First-principles data

When the reaction SiH2I2* → SiH2I* + I* on Si-terminated C54-TiSi2(111) is calculated with optB88-vdW//rev-vdW-DF2 (remark: not checked against measurements; a pose with a barely broken bond is lower), the reaction energy (each species adsorbed separately) is -0.87 eV.
When the reaction H2O* → OH* + H* on Al/Ir-terminated IrAl(110) is calculated with r²SCAN+rVV10//rev-vdW-DF2 (remark: not checked against measurements), the reaction energy (each species adsorbed separately) is -0.73 eV.
We ran RPBE//r²SCAN+rVV10 on the reaction CCTBA → Co2(CO)6* + C6H10* (CCTBA = dicobalt hexacarbonyl tert-butylacetylene) on Ru(0001) (clean surface) (1.01 nm² cell) (remark: not checked against measurements; other bonds change too) and found that its reaction energy (from the separated reactants to the adsorbed products, with the surface annealed) is -2.79 eV.
We ran r²SCAN+rVV10//rev-vdW-DF2 on the reaction CH2CH* + O* → C2H2* + OH* on the Ni(111) surface (remark: not checked against measurements) and found that its reaction energy (each species adsorbed separately) is -0.62 eV.
When the CHNH2* → NH2* + CH* step on the Ni/Si-terminated NiSi(010) slab (bulk axes ordered b < a < c) is calculated with optB88-vdW//rev-vdW-DF2 (remark: not checked against measurements), the reaction energy (each species adsorbed separately) is -0.54 eV.
We ran RPBE//rev-vdW-DF2 on the reaction SiH2CH3* → SiHCH3* + H* on Cu(111) (remark: not checked against measurements) and found that its reaction energy (each species adsorbed separately) is 0.06 eV.
We ran r²SCAN+rVV10//rev-vdW-DF2 on the reaction CH2CCCCH2* → CH2CC* + CH2C* on Ru/Si-terminated CsCl-type RuSi(110) (remark: not checked against measurements) and found that its reaction energy (each species adsorbed separately) is -0.19 eV.
We ran optB88-vdW//r²SCAN+rVV10 on the reaction O-H* + WCl5 → O-WCl4* + HCl at a full inhibitor layer of acetic acid (bound by AcOH + OH* → C2H3O2* + H2O; 5.4 per nm²) on amorphous Al2O3 surface with an OH density of 7.2 nm⁻² (1.11 nm² cell) (remark: not checked against measurements; a surface atom is drawn up, over an unknown barrier; one patch of a glass that a learned potential made; other bonds change too; the reference layer relaxed to a lower form; the slab has a lower form) and found that its reaction energy (from the separated reactants to the separated products) is 0.75 eV.
When the splitting of surface-bound PF into adsorbed fluorine and phosphorus atoms on Si-terminated NiSi2(111) is calculated with r²SCAN+rVV10//rev-vdW-DF2 (remark: not checked against measurements), the reaction energy (each species adsorbed separately) is -1.92 eV.
When the reaction BH2OC(CF3)(CHC(CF3)(O))* → hfac* + BH2* on Ir(211) (hfac: hexafluoroacetylacetonate) is calculated with rev-vdW-DF2 (remark: not checked against measurements; a bond is so stretched that an adsorbate may be little more than its pieces), the reaction energy (each species adsorbed separately) is -0.20 eV.
When C–B bond scission in BC* to give C* and B* on Si-terminated NbSi2(10-12) is calculated with optB88-vdW//rev-vdW-DF2 (remark: not checked against measurements), the reaction energy (each species adsorbed separately) is 0.39 eV.
We ran r²SCAN+rVV10//rev-vdW-DF2 on the reaction CH3OH* → CH3O* + H* on W(110) (remark: not checked against measurements) and found that its reaction energy (each species adsorbed separately) is -1.67 eV.
We ran optB88-vdW//r²SCAN+rVV10 on the reaction [C4H9O3P]H* + MoCl5 → [C4H9O3P]MoCl4* + HCl at a full inhibitor layer of butylphosphonic acid (bound by BuPO3H2 + OH* → PC4H10O3* + H2O; 3.4 per nm²), less one molecule per cell, on amorphous SiO2 with 4.1 OH per nm² (1.45 nm² cell) (remark: not checked against measurements; a chelated product may be lower; one patch of a glass that a learned potential made; the slab has a lower form) and found that its reaction energy (from the separated reactants to the separated products) is -0.33 eV.
When HCO* → CO* + H* on Mo(110) is calculated with rev-vdW-DF2 (remark: not checked against measurements), the reaction energy (each species adsorbed separately) is -0.12 eV.
We ran optB88-vdW//rev-vdW-DF2 on the reaction Al(C2H5)F* → Al(C2H5)* + F* on Al-terminated Al3Ta(110) (remark: this method puts whole depositions too far uphill) and found that its reaction energy (each species adsorbed separately) is 0.67 eV.
When the reaction Cl* + H* → HCl(g) (recombinative desorption) at the two atoms of one dimer (Ge-Cl and Ge-H) on otherwise clean Ge(001)-2×1 with an in-plane strain of −3.0% (2.41 nm² cell) is calculated with HSE06-D3(BJ)//r²SCAN+rVV10 (remark: not checked against measurements), the reaction energy (to the separated products) is 1.87 eV, the reaction energy (to the adsorbed products, before desorption) is 1.53 eV and the desorption energy of the gaseous product is 0.34 eV.
When the reaction Ta(N(CH3)2)2(NH3)* → Ta(N(CH3)2)(NH3)* + N(CH3)2* on N-terminated ε-TaN(10-11) is calculated with r²SCAN+rVV10//rev-vdW-DF2 (remark: this method puts whole depositions too far uphill), the reaction energy (each species adsorbed separately) is -0.01 eV.
When CHCHCHCCH dissociation into CHCHCH and CHC on the Si-terminated (011) surface of MnP-type RhSi (lattice axes b < a < c) is calculated with rev-vdW-DF2 (remark: not checked against measurements), the reaction energy (each species adsorbed separately) is 0.20 eV.
We ran RPBE//rev-vdW-DF2 on ligand dissociation Co(CH3CH(CH3)NCHCHNC(CH3)CH3)* → Co* + CH3CH(CH3)NCHCHNC(CH3)CH3* on the mixed Al/Co-terminated (110) face of CoAl (remark: this method puts whole depositions too far uphill; may include the slab's own magnetism; the program warned about an electronic state) and found that its reaction energy (each species adsorbed separately) is -0.10 eV.
We ran rev-vdW-DF2 on CH2N* → HCN* + H* on N/Ti-terminated TiN(100) (remark: not checked against measurements) and found that its reaction energy (each species adsorbed separately) is 0.97 eV.
We ran RPBE//rev-vdW-DF2 on the reaction Zr(cyclo[CCHCHCHCH])(N(CH3)2)3* → Zr(N(CH3)2)3* + cyclo[CCHCHCHCH]* on Si-terminated ZrSi2(021) (axes c < a < b) (remark: this method puts whole depositions too far uphill) and found that its reaction energy (each species adsorbed separately) is -0.07 eV.
When the reaction SiH2* → Si* + H2(g) (elimination from an adsorbed fragment; the group's H leaves with one of its own H atoms) bridging neighbouring atoms of two dimers in one row (Si and Si) on otherwise clean Si(001)-2×1 (2.36 nm² cell) is calculated with HSE06-D3(BJ)//r²SCAN+rVV10 (remark: not checked against measurements; the reference surface relaxed to a lower form), the reaction energy (to the separated products) is 1.29 eV, the reaction energy (to the adsorbed products, before desorption) is 1.25 eV and the desorption energy of the gaseous product is 0.04 eV.
We ran optB88-vdW//rev-vdW-DF2 on SiH2F* → SiHF* + H* on the Si-terminated Mo3Si(110) surface (remark: not checked against measurements) and found that its reaction energy (each species adsorbed separately) is 0.23 eV.
We ran RPBE//rev-vdW-DF2 on MoONCl3* → MoOCl3* + N* on the Mo/N-terminated β-Mo2N(001) surface (remark: this method puts whole depositions too far uphill) and found that its reaction energy (each species adsorbed separately) is -1.54 eV.
We ran optB88-vdW//rev-vdW-DF2 on splitting of chemisorbed C2H2 into adsorbed CHC and a hydrogen adatom on Si-terminated MoSi2(112) with the tetragonal structure (remark: not checked against measurements) and found that its reaction energy (each species adsorbed separately) is -0.28 eV.
When the reaction hfac* → CHC(CF3)O* + CF3CO* on Rh(111) (hfac: hexafluoroacetylacetonate) is calculated with r²SCAN+rVV10//rev-vdW-DF2 (remark: not checked against measurements; the slab's lower magnetic state isn't used), the reaction energy (each species adsorbed separately) is -0.02 eV.
When the etch step (*N)2SiF2 + HF(g) → (*N)SiF3 + *NH (HF breaking the Si-N back bond; once the site has reacted with 1 HF; the site also has a dative bond to *NH2) on β-Si3N4(0001) with 6.0 F and 6.0 NH per nm² (1.50 nm² cell) is calculated with HSE06-D3(BJ)//r²SCAN+rVV10 with a ωB97M-V cluster correction (remark: not checked against measurements; other bonds change too), the reaction energy (from the separated reactants to the product) is -1.57 eV.
We ran optB88-vdW//rev-vdW-DF2 on the reaction Al(N(CH3)2)I2* → Al(N(CH3)2)I* + I* on Al-terminated θ-CuAl2(001) (remark: this method puts whole depositions too far uphill) and found that its reaction energy (each species adsorbed separately) is -0.16 eV.
We ran optB88-vdW//rev-vdW-DF2 on CHCHCCH* decomposition to C2H2* + CHC* on an Si-terminated IrSi(011) slab with axes labelled so that b < a < c (remark: not checked against measurements) and found that its reaction energy (each species adsorbed separately) is 1.00 eV.
We ran RPBE//rev-vdW-DF2 on the reaction Al(CH3CH(CH2)CH3)* + H* → Al* + CH3CH(CH3)CH3* on Al-terminated Al3Ti(110) (remark: this method puts whole depositions too far uphill) and found that its reaction energy (each species adsorbed separately) is -0.28 eV.
We ran rev-vdW-DF2 on RhCl(PF3)(ads) → RhCl(ads) + PF3(ads) on mixed-terminated (Al/Rh) RhAl(110) (remark: this method puts whole depositions too far uphill) and found that its reaction energy (each species adsorbed separately) is 0.29 eV.
We ran rev-vdW-DF2 on SiHCl2* → SiCl2* + H* on Co/Si-terminated CoSi2(110) (remark: not checked against measurements) and found that its reaction energy (each species adsorbed separately) is 0.01 eV.